NbMoCN (P4/mmm) by GGA-PBE → formation energy from the elements -0.43 eV atom⁻¹